First-principles data

1. α-cristobalite SiO2(101) slab bearing 4.9 single silanols (≡Si-OH) per square nanometer of surface, band of the symmetric N-H stretch of NH2 bonded to N and Ru (one mode per cell) at the reacting site after the step O-Ru(EtCp)* + N2H4 → O-Ru(NHNH2)* + EtCpH (earlier: Ru(EtCp)(dmpd) binds at O-H and loses dmpd as Hdmpd; dmpd = 2,4-dimethylpentadienyl), supercell cross-section 1.6 nm²: PBEsol (remark: the product may have lower forms) average length of the bonds undergoing the stretching vibration 1.029 Å